Task: estimate the r²SCAN result for Nb<sub>3</sub>Si<sub>2</sub> (P4/mbm, tetragonal) ((100) plane strained biaxially by +0.8%).
Answer: volume 16.0 Å³ per atom

Q: What does GGA-PBEsol give for IrRuNb<sub>2</sub>O<sub>8</sub> (Imm2, orthorhombic) ((001) plane strained biaxially by +0.5%)?
A: The volume is 11.2 Å³ per atom.